{"compound": "Ni2CuGa", "space_group": "P4/mmm, no. 123", "method": "DFT (PBEsol)", "volume [Å³/atom]": 11.2}